Simulation summary

| Crystal | Symmetry | Case | Theory | Remark | Result |
|---|---|---|---|---|---|
| porous OSG (SiCOH) with CH3/Si = 2/3 (Si27C18O45H54 cell) | - | reaction Si-CH3 + HBr → Si-Br + CH4 of one molecule with one Si-CH3 bond, scissile bond of 1.84 Å chosen to give a low-energy transition structure, attacked Si center bearing 3 O and 1 C, departing C bearing 3 H and 1 Si, angled 111°, 111° and 111° from that bond | r2SCAN+rVV10 | barely checked against measurements; the glass is a bond-switching model; probably about 0.2 eV too low, to judge by coupled cluster on molecules | transition-state energy (relative to the free gas and the empty glass) 1.28 eV; activation barrier (from the molecule's lowest state beside the bond) 1.68 eV |
| β-Si3N4(10-10) terminated with 4.5 NH2 and 4.5 NH per nm², at an adsorbed HF coverage of 0.8 per nm² | - | 1.32 nm² supercell | HSE06//r2SCAN+rVV10 | - | highest occupied level of the slab's upper half (relative to vacuum) -5.22 eV; lowest unoccupied level of the slab's upper half (relative to vacuum) -0.78 eV |
| a single Zr adatom at a B step (with a triangular microfacet) of Zn(0001) | - | - | transition-state theory on PBEsol | the same calculation in r2SCAN+rVV10 missed its lab check on barriers; probably depends on the cell's size; the prefactor is assumed, and may be tenfold off | rate per path of hopping on the terrace (25 °C) 0.0017 s⁻¹; rate per path of hopping on the terrace (100 °C) 2.9 s⁻¹; rate per path of hopping on the terrace (250 °C) 15000 s⁻¹; rate per path of hopping on the terrace (400 °C) 1.8e+06 s⁻¹ |
| hydroxylated monoclinic ZrO2(-111), with 4.5 bridging OH per nm² | - | reacted 2,2,6,6-tetramethyl-3,5-heptanedione (enol) (split into C11H19O2 (on Zr) and H (on O)), coverage 0.56 per nm² | r2SCAN on r2SCAN+rVV10 geometries | other products may be lower | shift of the vacuum level by the adsorbate (relative to the adsorbate-free surface) -0.45 eV |
| Nb4N3 | I4/mmm, no. 139 | sodium diffusing by the vacancy mechanism, substituting for Nb, as a complex with a vacant Nb site | optB86b-vdW on r2SCAN geometries | not checked against measurements | solute-vacancy binding energy (positive if they attract) -0.02 eV |
| α-cristobalite SiO2(101) with 4.9 single silanols per nm² | - | etch step (*CH2)SiF3 + HF(g) + NH3(g) → *CH3 + NH3(g) + SiF4(g) (HF breaking the last Si-C back bond, with NH3 as the proton's relay), 1.63 nm² cell | HSE06-D3(BJ)//r2SCAN+rVV10 with a CCSD(T) cluster correction | r2SCAN+rVV10 missed its lab check on barriers; a barrierless path may exist; a higher saddle may lie on the way; the saddle covers only a later part of the step | transition-state energy (relative to the separated reactants) 0.20 eV |
| the aqueous cleavage of the Si-O bond of SiF3-OSn(OH)3 (a cluster model of a silicate of Sn) by F⁻ | - | 3 further explicit waters, etchant at 1 mol/L, associative path | ωB97M-V/SMD//B3LYP-D4 | this method missed its lab check; the metal has fewer neighbors than in many solids, so may react far more easily than its film; the metal may hold too few waters; forms with a further bridge, which can be much lower, were left out | gas-phase electronic part of the Gibbs energy barrier at 25 °C 10.5 kJ/mol; continuum solvation part of the Gibbs energy barrier at 25 °C 19.5 kJ/mol; zero-point part of the Gibbs energy barrier at 25 °C 0.7 kJ/mol; thermal enthalpy part of the Gibbs energy barrier at 25 °C -0.3 kJ/mol; entropic (-TΔS) part of the Gibbs energy barrier at 25 °C 0.0 kJ/mol |
| ordered In0.5Ga0.5As | - | PKA on the As sublattice, single 13.1 eV PKA trajectory in CuAu-ordered zinc blende, 144-atom cell, T = 0 K, struck atom bonded to 2 Ga and 2 In, kick [1 -0.47 -0.69] at 56° from the nearest bond, line passing 1.2 Å from the In atom 4.8 Å ahead | r2SCAN molecular dynamics | - | time of the highest potential energy 151.2 fs; distance of the struck atom from its site (at the highest potential energy) 4.68 Å; closest As-As approach in the cell 2.14 Å; closest As-Ga approach in the cell 2.20 Å; closest As-In approach in the cell 2.26 Å; closest Ga-Ga approach in the cell 3.52 Å |
| amorphous In-Ga-O with In:Ga = 1:1 | - | Ga atom (bonded to 4 O; 3.38 Å from the defect) at interstitial H (charge +1; as a hydroxyl; nearest metals In at 2.5 Å, In at 2.6 Å, In at 2.7 Å, Ga at 2.8 Å and Ga at 2.8 Å) | HSE06 on r2SCAN geometries | such values missed their lab check; a learned potential made the glass; includes a lasting rearrangement of the glass; the sign means little, as η is near 1 | quadrupole coupling C_Q of ⁷¹Ga 19.4 MHz |
| surface step Ir(CH2CHCH2)* + O* → Ir(CH2CHCH)* + OH* on the (100) face of iridium | - | - | harmonic transition-state theory on r2SCAN+rVV10//rev-vdW-DF2 | the same calculation in rev-vdW-DF2 missed its lab check on barriers | log10 of the forward rate constant in s⁻¹ (200 °C, per site at unit coverages) 6.3; log10 of the forward rate constant in s⁻¹ (300 °C, per site at unit coverages) 7.5; log10 of the forward rate constant in s⁻¹ (400 °C, per site at unit coverages) 8.2; log10 of the backward rate constant in s⁻¹ (300 °C, per site at unit coverages) 4.2 |
| aqueous conversion of [Ce(C2H3O2)(OH)(H2O)6]²⁺ (tricapped trigonal prismatic, singlet, ligand bound by 2 carboxyl O) to [Ce(C2H3O2)(OH)(H2O)5]²⁺ (dodecahedral, singlet, ligand bound by 2 carboxyl O) | - | balanced by liquid water; ligand, in any protonation state: acetate | PBE0-D3(BJ)/SMD//B3LYP-D4 with no outer waters | not checked against measurements | standard Gibbs energy change at 25 °C -10.2 kJ/mol |
| diamond cubic Si | Fd-3m | Ga on Si's site next to Zn on Si's site, net spin 1 μB at charge 0 and 0 μB at charge -1 | HISS | such values missed their lab check | relaxation energy (charge 0, from the geometry of charge -1) 0.11 eV; Huang Rhys factor (charge 0, from the geometry of charge -1) 4.6; effective phonon energy (charge 0, along the 0/-1 configuration coordinate) 24 meV; relaxation energy (charge -1, from the geometry of charge 0) 0.17 eV; Huang Rhys factor (charge -1, from the geometry of charge 0) 5.6; effective phonon energy (charge -1, along the 0/-1 configuration coordinate) 30 meV |
| gaseous Ir(Me-amd)(C2H4)2 | - | name: (N,N'-dimethylacetamidinato)bis(ethylene)iridium | G0W0@ωB97X-D3(BJ)//ωB97X-D3(BJ) | not checked against measurements | binding energy of occupied level 1 (counted from the highest, with levels of like energy grouped) 6.9 eV; binding energy of occupied level 2 (counted from the highest, with levels of like energy grouped) 7.5 eV; binding energy of occupied level 3 (counted from the highest, with levels of like energy grouped) 7.6 eV; binding energy of occupied level 4 (counted from the highest, with levels of like energy grouped) 8.3 eV; binding energy of occupied level 5 (counted from the highest, with levels of like energy grouped) 9.0 eV; binding energy of occupied level 6 (counted from the highest, with levels of like energy grouped) 9.7 eV |
| rock salt ZnS with Ca on 41.7% of the cation sites | - | stress-free, one quasi-random Zn28Ca20S48 cell | r2SCAN+rVV10 | not checked against measurements | lattice constant a 5.414 Å |
| baddeleyite-type hafnia | - | lanthanum-niobium pair (La(Hf)–Nb(Hf)), ground-state configuration in each charge state | hybrid DFT (HSE06) | the supercell may bias an open shell's anisotropy; its two charges lie on unlike sites or axes; not checked against measurements | transition level above the valence band top at a hydrostatic volume change of -1.5% (0/-1) 4.045 eV; transition level above the valence band top at a hydrostatic volume change of +1.5% (0/-1) 3.983 eV; transition level above the valence band top at +2% biaxial strain in the (001) plane (0/-1) 3.860 eV; transition level above the valence band top at -1% strain under uniaxial stress along [100] (0/-1) 4.059 eV; transition level above the valence band top at +1% strain under uniaxial stress along [100] (0/-1) 3.949 eV |
| NO adsorbed on Mo(110) with an Cl precoverage of 8.9 nm⁻² | - | supercell area of 1.12 nm² | RPBE//rev-vdW-DF2 | the same calculation in rev-vdW-DF2 missed its lab check on clean surfaces | adsorption energy (negative if bound) -1.03 eV; change in adsorption energy from the clean surface (positive if weaker) 1.93 eV |
| HfO2-on-SiO2 dielectric stack on the (110) surface of silicon | - | O vacancy (charge 0; 2.9 Å into the amorphous HfO2 from the SiO2/HfO2 interface nearest the channel's upper face; nearest its centre are Hf at 2.1 Å, Hf at 2.1 Å and Hf at 2.2 Å) in a stack | PBEsol on HSE06 geometries | atoms' shifts narrowly missed their lab check; one small model of the interface | initial-state O 1s binding-energy shift caused by the defect (one atom 3.5 Å from the defect's centre) -0.07 eV; initial-state Hf 4f binding-energy shift caused by the defect (one atom 3.7 Å from the defect's centre) -0.03 eV; initial-state O 1s binding-energy shift caused by the defect (one atom 3.7 Å from the defect's centre) -0.04 eV; initial-state O 1s binding-energy shift caused by the defect (one atom 3.8 Å from the defect's centre) -0.06 eV |
| Ti–N bond scission by H3PO4(aq) in the Ti(OH)3-NH2 cluster model of an oxidized Ti nitride surface | - | plus 3 explicit H2O, etchant conc. 1 M, route beginning with attachment of the incoming group to the metal | LC-ωPBE-D3(BJ)/SMD//B3LYP-D4 | this method missed its lab check; includes the metal's uptake of water; the metal may hold too few waters | Gibbs energy of the reactant complex relative to the separated reactants (25 °C) -33.1 kJ/mol; Gibbs energy of the intermediate relative to the separated reactants (with the bond whole and a new group other than water on the metal, 25 °C) -55.4 kJ/mol; Gibbs energy of the second transition state relative to the separated reactants (Ti-N breaks and H transfer, 25 °C) -8.2 kJ/mol; Gibbs energy of the product complex relative to the separated reactants (25 °C) -62.1 kJ/mol |
| Ir substituting for one Ti atom 4.2 Å beneath the Si-terminated (021) surface of C49-TiSi2 | - | axis setting a < c < b | rev-vdW-DF2 | this method missed its lab check on pure metals; the real surface would probably be partly covered by its own adatoms | substitution energy (Ir taken from solid Ir, Ti returned to solid Ti) 2.18 eV; segregation energy (from the like site 4.5 Å deep, negative if this site is favored) -0.03 eV |
| Al vacancy near the Si3N4/Al0.25Ga0.75N interface, polar faces of Al0.25Ga0.75N | - | 5.8 Å deep in Al0.25Ga0.75N, measured from interface 1 (metal-polar (0001) face of Al0.25Ga0.75N against Si3N4), 4 N neighbours | hybrid DFT (HSE06) | one site in one model; a metastable level; the defect moves or rebonds away from this site; this method missed its lab check; includes rebonding | vertical level above valence band of Al0.25Ga0.75N (charge +3 to +2) 2.19 eV; relaxation energy after the vertical transition (charge +3 to +2) 1.01 eV; mass-weighted displacement ΔQ between the charge states (+3/+2) 9.8 amu^½ Å |
| boundary diffusion of O along the commensurate (coincidence) Cu(111)/3C-SiC(111) interface, Si termination | - | 13:9 lattice match, 13.9° rotation, strains of -1.4% and -1.4% in SiC | RPBE | the same calculation in r2SCAN missed its lab check; an idealized interface | energy of the substitutional O above the most stable state of O there 0.12 eV; energy of the interstitial O above the most stable state of O there 0.00 eV |
| ordered Hf0.5Zr0.5O2 | Pc, no. 7 | nitrogen-yttrium pair (N(O)–Y(Zr)), polar orthorhombic phase, Hf and Zr in alternate (001) planes, charge +3, spin 1/2, on the O site with 1 Hf and 2 Zr at a mean 2.11 Å, about C1 symmetry, nucleus: Y with 7 O at 2.09 to 2.77 Å and 1 N at 2.35 Å, part of the defect, 2.35 Å from the atom with the most spin | r2SCAN on HSE06 geometries | - | net spin on the atom (in its Voronoi cell) 0.020 electrons |
| Langmuir–Hinshelwood step CH3OH* + O* → CH3O* + OH* on the (0001) surface of Ru precovered with 5.9 O per nm² | - | supercell area of 1.02 nm² | RPBE//rev-vdW-DF2 | not checked against measurements | reaction energy (each species adsorbed separately) 0.44 eV |
| cubic Y2O3 | Ia-3 | Hf on Y's site next to interstitial O, charge -1, C1 symmetry, local vibrational mode: the 2nd highest of 3 | DFT (r2SCAN) | may lie within the host's longitudinal optical band | share of the mode's kinetic energy (on an O 2.49 Å from the defect's O) 0.31; share of the mode's kinetic energy (on the defect's O) 0.20; share of the mode's kinetic energy (on an O 2.65 Å from the defect's O) 0.08; share of the mode's kinetic energy (on an O 2.53 Å from the defect's O) 0.06; share of the mode's kinetic energy (on an O 2.71 Å from the defect's O, the higher in share of 2 such) 0.04; share of the mode's kinetic energy (on an O 2.71 Å from the defect's O, the lower in share of 2 such) 0.03 |